crystal; system; functional; remark; quadrupole coupling C_Q of ²H [MHz]; field-gradient asymmetry η
reduced-density amorphous InGaZnO4 (ρ = 4.75 g cm⁻³); "H atom (of a hydroxyl; nearest O at 0.974 and 2.06 Å; its O has Zn at 1.95 Å (which has 3 O), In at 2.13 Å (4 O)) at an O vacancy holding two H (charge +2; as one H on metal and a hydroxyl; the missing O was bonded to 2 In and 1 Ga; nearest metals Ga at 1.7 Å, In at 2.0 Å, In at 2.3 Å, In at 3.6 Å and Zn at 4.6 Å)"; HSE06 on r2SCAN geometries; "such values missed their lab check, which had only other elements; a learned potential made the glass"; 0.271; 0.07